The band of the rock of CH3 bonded to Si (mixed with the antisymmetric Si-C stretch of CH3 bonded to Si; the 3rd highest in wavenumber of 3 such; 3 modes per cell) at the reacting site after the step Si-H* + SiMe3Cl → Si-SiMe3* + HCl on H-passivated Si(100)-2×1 surface made up of H–Si–Si–H dimers (1.2 nm² cell) was studied in DFT-PBEsol (remark: not checked against measurements; the product may have lower forms; rough, from few k-points), where its I_IR per cell (in-plane, x + y) equals 23 km/mol.
The band of the Si-I stretch of I bonded to Si (mixed with the skeletal bend at SiH2 bonded to I and O; one mode per cell) at the reacting site after the step O-H* + SiH2I2 → O-SiH2I* + HI on hydroxylated α-cristobalite SiO2(101) (single silanols, 4.9 OH/nm²) (1.6 nm² cell) was studied in DFT-PBEsol (remark: not checked against measurements; the product may have lower forms; less sure, as it couples to atoms that were held), where its absolute IR intensity A per cell (E-field perpendicular to the surface) equals 3.3 km/mol.